According to GGA-PBEsol, Sr4Rh3C5 (C2/m) has a B0 of 79 GPa.
According to HSE, Ba2GdCu3O6 (P4/mmm) (remark: with a line 84% as strong at 574 cm⁻¹) has a HSE06 frequency of the most intense IR mode of 336 cm-1.